Simulation summary

Compound; Space group; Case; Functional; Result
TiMnO3-II; -; neutral vacant Mn site, supercell of 40 atoms; LAK; "net spin magnetic moment per cell 3 μ_B; largest atomic spin magnetic moment 4.401 μ_B"
fluorite-type Al2Cu; Fm-3m, cubic; -; WC; "electronic density of states near the Fermi level (within about 0.2 eV) 0.282 states/eV per atom; average vF 11.36 10⁵ m/s"
TiZrNTe2; R3m, rhombohedral; 2D sheet, 1L; PBE+D3(BJ); "mean nearest-neighbor separation 2.477 Å; geometric thickness (center to center of the outermost atoms) 6.399 Å; unit cell dimension a 3.369 Å"
LaAs3O9; C2221; neutral O vacancy (site 1 of 5), 26-atom cell; PBEsol+D3; "computed largest gap near EF 2.173 eV; computed electronic gap between occupied and empty levels 2.173 eV"